Computed values

antipolar Pbca-Hf₀.₅Zr₀.₅O₂ with 12.5% of the host cations replaced by scandium and 3.12% of the oxygen sites left vacant to compensate, lattice-matched to the polar phase's (111) plane under 0% biaxial strain, own minimum-energy orientation, cation disorder from a single Hf₁₄Zr₁₄Sc₄O₆₂ SQS
functional: r2SCAN+rVV10
mean Bader charge of Sc: 2.12 e
mean Bader charge of Hf: 2.72 e
mean Bader charge of Zr: 2.68 e
mean Bader charge of O: -1.36 e

diamond-cubic Ge (space group Fd-3m), S on Ge's site next to a vacancy of Ge, net spin 0 μB at charge 0 and 1 μB at charge -1
functional: HISS
remark: the spin is unsure; such values missed their lab check
emission width at 0 K (electron capture at charge 0): 0.09 eV
emission width at 0 K (hole capture at charge -1): 0.06 eV

zinc atom replacing iridium at the Σ3 [11̄0](111) symmetric tilt grain boundary in IrAl of CsCl type, solute coverage of one atom per 0.62 nm²
functional: r2SCAN
remark: not checked against measurements
segregation energy from a substitutional site in bulk IrAl (negative if bound) (most stable site): -1.21 eV

iPrOH adsorbed on chlorinated rutile TiO2(110), with 2.6 terminal Cl and 2.6 bridging Cl per nm², associative (non-dissociative) adsorption at 0.87 nm⁻²
functional: r2SCAN+rVV10
net Bader charge on the adsorbate: 0.09 e
vacuum level shift on adsorption: -0.69 eV

ferroelectric orthorhombic HfO₂, nearest-neighbor Si(Hf)–Oᵢ pair, charge -1, spin 1/2, about C1 symmetry, nucleus: O with 1 O at 1.98 Å and 3 Hf at 2.03 to 2.19 Å, 1.98 Å from the atom with the most spin
functional: PBEsol on HSE06 geometries
remark: this charge is never the stable one; the electron may be partly the host's own
isotropic ¹⁷O hyperfine coupling a: -41.4 MHz
axial ¹⁷O hyperfine coupling b (A∥ = a + 2b): -67.6 MHz
quadrupole coupling eQVzz/h of ¹⁷O: -5.66 MHz
net spin on the atom (in its Voronoi cell): 0.421 electrons

zinc-blende GaP (space group F4̄3m), point defect Os(Ga), charge state +1
functional: r2SCAN
Bader charge of P (mean over 4 atoms 2.3 Å from the defect's centre): -0.54 e
Bader charge of Ga (mean over 11 atoms 3.9 Å from the defect's centre): 0.78 e

the intermediate in the aqueous cleavage of the Si-O bond of Si(CH3)(OH)2-OSiH3 (a cluster model of a low-k organosilicate) by acid hydrolysis with H3O⁺, 2 further explicit waters, etchant at 1 mol/L, associative path; at this point: adduct
functional: ωB97M-V/SMD//B3LYP-D4
Si-O Wiberg bond order (bond to the leaving group): 0.38
intrinsic atomic orbital charge on the central Si: 1.80 e
intrinsic atomic orbital charge on the leaving O: -0.84 e

amorphous In-Ga-Zn oxide (In:Ga:Zn = 3:1:2), Zn atom (bonded to 4 O; to 5 O without the defect; 2.72 Å from the defect) at interstitial H (charge -1; as a hydroxyl; nearest metals In at 2.5 Å, In at 2.6 Å, Zn at 2.6 Å, Zn at 2.7 Å and Zn at 2.7 Å)
functional: LAK on r2SCAN geometries
remark: such values missed their lab check; a learned potential made the glass; metals trap two of the electrons, and in HSE06 such forms are almost never as stable as charge +1; includes a lasting rearrangement of the glass
quadrupole coupling C_Q of ⁶⁷Zn: 17.9 MHz

amorphous indium gallium zinc oxide with an atomic ratio of In:Ga:Zn = 1:1:2, O atom (bonded to 2 Ga and 1 Zn; 3.39 Å from the defect) at an O vacancy holding one H (charge +1; as H on metal; the missing O was bonded to 2 Ga and 1 Zn; nearest metals Ga at 1.8 Å, Zn at 2.2 Å, Ga at 2.9 Å, Zn at 3.1 Å and Zn at 3.2 Å)
functional: LAK on r2SCAN geometries
remark: such values missed their lab check; a learned potential made the glass; includes a lasting rearrangement of the glass
quadrupole coupling C_Q of ¹⁷O: 4.44 MHz

Nb segregated at the Σ5 (210)[001] symmetric tilt grain boundary in fcc Cu, solute coverage of one atom per 0.86 nm²
functional: r2SCAN
remark: only its sign was checked against measurements
Rice-Wang change in the work of separation per solute atom (negative if embrittling) (solute at its most stable site on either fracture surface): 0.20 eV
change in the work of separation per area (solute at its most stable site on either fracture surface): 0.04 J/m²

bare Mo(110), band of the scissor of NH2 bonded to two Mo (2 modes per cell) at the reacting site after the step N2H4 → NH2* + NH2* (N2H4 dissociates at its N-N bond), 1.1 nm² cell
functional: r2SCAN+rVV10
remark: such values missed their lab check in r2SCAN+rVV10; the product may have lower forms
harmonic wavenumber of the band's lowest mode: 1525 cm-1
harmonic wavenumber of the band's highest mode: 1535 cm-1

hydroxylated α-Al₂O₃(0001) slab bearing 15.3 bridging OH per square nanometer of surface, band of the symmetric Si-Cl stretch of Cl bonded to Si (mixed with the motion of the slab's own bonds; skeletal bend at Al bonded to six O; one mode per cell) at the reacting site after the step O-H* + Si(nPr)Cl3 → O-Si(nPr)Cl2* + HCl, cell covering 1.4 square nanometres
functional: rev-vdW-DF2
remark: not checked against measurements; the product may have lower forms; less sure, as it couples to atoms that were held
infrared intensity (per cell, field normal to the surface): 5.0 km/mol

β-Ga2O3 (space group C2/m), As on Ga's site, on the Ga site with 4 O neighbours at a mean 1.84 Å, net spin 0 μB at charge +2 and 1 μB at charge +1
functional: DD-r2SCAN
remark: one charge is never the lowest (negative U); the host also self-traps holes; such barriers missed their lab check, and real ones can be far lower
classical capture barrier from the configuration-coordinate curves (hole capture at charge +1): 0.76 eV

alpha-quartz GeO₂ (space group P3₁21), nearest-neighbor F(O)–V(O) pair, charge state +1
functional: r2SCAN
Bader charge of Ge (one atom 3.3 Å from the defect's centre): 2.56 e
Bader charge of O (one atom 3.4 Å from the defect's centre): -1.24 e
Bader charge of O (one atom 3.5 Å from the defect's centre): -1.25 e
Bader charge of O (one atom 3.7 Å from the defect's centre): -1.23 e
Bader charge of O (one atom 4.0 Å from the defect's centre): -1.23 e
Bader charge of O (one atom 4.1 Å from the defect's centre): -1.27 e

gaseous AlCl2(SMe), name: dichloro(methanethiolato)aluminium
functional: G0W0@ωB97X-D3(BJ)//ωB97X-D3(BJ)
remark: not checked against measurements
binding energy of occupied level 8 (counted from the highest, with levels of like energy grouped): 15.1 eV
binding energy of occupied level 9 (counted from the highest, with levels of like energy grouped): 15.4 eV
binding energy of occupied level 10 (counted from the highest, with levels of like energy grouped): 15.8 eV
binding energy of occupied level 11 (counted from the highest, with levels of like energy grouped): 20.8 eV
binding energy of occupied level 12 (counted from the highest, with levels of like energy grouped): 24.5 eV
binding energy of occupied level 13 (counted from the highest, with levels of like energy grouped): 25.3 eV

an extra Ti atom in amorphous W39Si23N38, relaxed from the largest voids, mean over sites
functional: r2SCAN
remark: not checked against measurements; a learned potential made the glass; an estimate, as the glass settled further at some sites; the glass settled further at some sites
solution energy (against bulk Ti): -1.80 eV

RhAl (space group Pm-3m), Ca migration by the vacancy mechanism, on Al's site, paired with a vacancy of Al
functional: optB86b-vdW on r2SCAN geometries
remark: not checked against measurements; an upper bound; activation energies built on it missed their lab check
migration barrier (in all three dimensions): 1.84 eV
top of the highest hop in which the guest moves (above the lowest guest-vacancy pair): 1.36 eV

bare wurtzite ZnO(10-10), reaction NH3 → NH2* + H* (dissociative adsorption), 1.34 nm² cell
functional: transition-state theory on HSE06-D3(BJ)//r2SCAN+rVV10
remark: r2SCAN+rVV10 missed its lab check on barriers
log10 of the rate constant of crossing the barrier in s⁻¹ (from the adsorbed state, 100 °C): 3.0
log10 of the rate constant of crossing the barrier in s⁻¹ (from the adsorbed state, 200 °C): 5.2
log10 of the rate constant of crossing the barrier in s⁻¹ (from the adsorbed state, 300 °C): 6.5
log10 of the rate constant of crossing the barrier in s⁻¹ (from the adsorbed state, 400 °C): 7.5

gaseous CoH(CO)3, name: tricarbonylhydridocobalt
functional: binary-encounter-Bethe (BEB) theory on G0W0 levels//ωB97X-D3(BJ)
remark: not checked against measurements
peak total electron-impact ionization cross section: 13.6 Å²
electron energy at the peak of the ionization cross section: 100 eV

a-In-Zn-O (cation ratio In:Zn = 2:1), O atom (bonded to 3 In and 1 Zn; 3.70 Å from the defect) at interstitial H (charge +1; as a hydroxyl; nearest metals Zn at 2.5 Å, In at 2.6 Å, In at 2.6 Å, Zn at 2.7 Å and In at 2.8 Å)
functional: r2SCAN
remark: not checked against measurements; a learned potential made the glass; without the cell's charged background, about 0.2 eV higher per unit of positive charge; with the core hole its sign may differ
initial-state O 1s binding-energy shift (relative to its element's mean in the defect-free film): -0.03 eV
initial-state O 1s binding-energy shift (relative to the same atom without the defect): -0.01 eV

a bilayer of GaSe-type Ga2SSe (S-Ga-Ga-Se from the bottom) on GaSe in AbbA CaaC stacking, sites lettered from the bottom, anions in capitals, strained to a common lattice
functional: LDA
remark: not checked against measurements
valence band maximum relative to the vacuum above: -5.559 eV
conduction band minimum relative to the vacuum above: -3.976 eV

reaction TiI₄(g) + 6 SiH₄(g) → TiSi₂(s) + 4 SiH₃I(g) + 6 H₂(g), per TiI₄ consumed
functional: RPBE//rev-vdW-DF2
remark: this method missed its lab check, putting depositions too far uphill
electronic reaction energy: 0.35 eV
reaction free energy with each gas at 1 bar (200 °C): -1.38 eV
reaction free energy with each gas at 1 bar (300 °C): -1.71 eV
reaction free energy with each gas at 1 bar (400 °C): -2.05 eV

PtAl (space group P2₁3), substrate-free layer, 0.73 nm thick, parallel to the (100) plane, 6 atomic planes, top and bottom Al/Pt-terminated and truncated 0.92 Å above the next Al/Pt plane, ordered F adatoms on the top face at a coverage of 4.2 nm⁻², 300 K, in-plane transport along the less conducting <100> axis
functional: PBEsol + non-self-consistent spin-orbit coupling on rescaled r2SCAN geometries
remark: not checked against measurements
ballistic conductance per width: 3.32 G₀/nm
ballistic conductance per cross-sectional area: 0.352 ×10¹⁵ S/m²
ratio to the bulk's ballistic conductance per area: 1.78
ratio to the bulk's conductivity (at the same constant relaxation time): 1.78
ratio to the clean film's ballistic conductance (along the same crystal direction): 0.788

transition state in the aqueous cleavage of the Si-H bond of SiH(GeH3)2-H (a cluster model of SiGe) by HF with H3O⁺, 3 further explicit waters, etchant at 1 mol/L, its parts already together, direct path with no adduct; at this point: Si-F forms, Si-H breaks and 3 H transfers
functional: ωB97M-V/SMD//B3LYP-D4
Si-H Wiberg bond order (bond to the leaving group): 0.45
intrinsic atomic orbital charge on the central Si: 0.58 e
intrinsic atomic orbital charge on the leaving H: -0.26 e
Si-F Wiberg bond order (forming bond): 0.35